Calculated properties

| Formula | Symmetry | System | Method | Remark | Mean radial shift ⟨Δr⟩ of the defect's first neighbours (negative if inward) [Å] | max. displacement of host atoms [Å] |
|---|---|---|---|---|---|---|
| ordered W0.5Mo0.5Se0.5Te1.5 | P3m1 | Va_W (q = 0), 24-site supercell | rev-vdW-DF2 | - | 0.004 | 0.263 |
| Cd1 K1 Sb1 | P4/nmm | Va_K (q = 0), 48-site supercell | PBEsol | - | -0.014 | 0.115 |
| Mo2 Se8 Ta1 W1 | Pmm2 | W_Mo (q = 0) (site 1 of 2), 24-site supercell | PBE+D3(BJ) | - | 0.001 | 0.021 |
| CV2 | P-3m1 | neutral C vacancy, 27-atom cell | PBEsol | - | 0.064 | 0.068 |
| stannite-type CuZn2InSe4 | - | Cu_Se (q = 0), 32-site supercell | r2SCAN | - | -0.023 | 0.396 |
| Cl4 I2 Li3 Na3 | P2/m | Va_Cl (q = 0) (site 1 of 2), 24-site supercell | PBEsol | - | 0.051 | 0.164 |
| ordered In0.5Al1.5O3 | R3 | Va_O (q = 0) (4-fold site), 40-site supercell | PBEsol | - | -0.053 | 0.516 |
| Mg1 O3 Zn2 | Immm | Va_O (q = 0) (site 2 of 2), 30-site supercell | PBEsol | - | -0.079 | 0.264 |
| SnGe3 | P3m1 | neutral Ge vacancy (site 2 of 9), 36-atom cell | PBEsol | - | -0.391 | 0.482 |
| Bi1 Ga2 Se4 | P4/nnc | Va_Ga (q = 0) (site 1 of 2), 28-site supercell | r2SCAN | doubtful: the cell's symmetry or starting geometry may have kept it from a lower structure | 0.200 | 0.681 |
| Mo1 N1 | P6_3/mmc | Va_Mo (q = 0) (site 1 of 2), 32-site supercell | PBE | - | 0.032 | 0.181 |
| In2AlP2As | P3m1 | neutral As vacancy, 24-atom cell | PBE | - | -0.171 | 0.429 |
| ordered Sn0.2Si0.8C | I-4 | Sn_Si (q = 0), 30-site supercell | PBEsol | - | 0.201 | 0.211 |
| 3R-AgGaO2 | - | Ga_Ag (q = 0), 28-site supercell | PBEsol | - | 0.043 | 0.043 |
| zincblende Si0.5Sn0.5 | - | Va_Sn (q = 0), 32-site supercell | PBEsol | - | -0.704 | 0.704 |
| SnSi5 | P3m1 | neutral Sn vacancy, 24-atom cell | PBEsol | - | -0.625 | 0.750 |
| As2 Ti1 W1 | Imm2 | Va_As (q = 0) (next to 2 Ti and 4 W), +1% biaxial strain in the (010) plane ({100} in the parent tetragonal cell), 36-atom supercell | PBEsol | - | 0.000 | 0.059 |
| ordered Si0.5Ge0.25Sn0.25 | P3m1 | Va_Sn (q = 0), 36-site supercell | r2SCAN | - | -0.785 | 2.554 |
| Se1 Sn1 Te1 Zn1 | R3m | Va_Se (q = 0), 28-site supercell | PBE+D3(BJ) | - | -0.202 | 0.229 |
| Cd1 S6 Zn5 | P3m1 | Va_Zn (q = 0) (site 2 of 5), 36-site supercell | PBEsol | - | -0.090 | 0.276 |
| H6 Li1 Na1 Si1 | F-43m | Va_H (q = 0), 36-site supercell | r2SCAN | - | -0.066 | 0.120 |
| CoNiAl2 | Imm2 | neutral Co vacancy (site 3 of 3), 24-atom cell | PBE | - | -0.050 | 0.072 |
| C | I41/amd | neutral C vacancy, under -1% of biaxial strain in the (001) plane, 32-atom cell | PBEsol | - | 0.101 | 0.102 |
| Hf1 Nb1 Te4 | P-6m2 | Hf_Nb (q = 0), 24-site supercell | rev-vdW-DF2 | - | 0.062 | 0.123 |
| Al1 Cs1 O2 | Fd-3m | Va_O (q = 0), 32-site supercell | PBE | - | -0.107 | 0.107 |
| O8 Sn3 Zn2 | P6_3mc | Va_Sn (q = 0), 26-site supercell | r2SCAN | - | 0.111 | 0.580 |
| ordered W0.5Mo0.5SeTe | P-6m2 | Mo_W (q = 0), 24-site supercell | rev-vdW-DF2 | - | 0.001 | 0.008 |
| C2 Zr3 | R-3c | Va_C (q = 0), 30-site supercell | r2SCAN | - | 0.069 | 0.106 |
| ordered MoS0.5SeTe0.5 | P3m1 | S_Te (q = 0), 24-site supercell | rev-vdW-DF2 | - | -0.052 | 0.054 |
| CuPt-ordered InP0.5As0.5 | - | In_P (q = 0), 28-site supercell | r2SCAN | - | 0.170 | 0.212 |
| ordered Ba0.5Sr0.5F2 | R-3m | Va_F (q = 0) (4-fold site), 24-site supercell | PBE | - | 0.011 | 0.034 |
| ordered W0.5Mo0.5STe | P3m1 | Va_W (q = 0), 24-site supercell | rev-vdW-DF2 | - | -0.014 | 0.335 |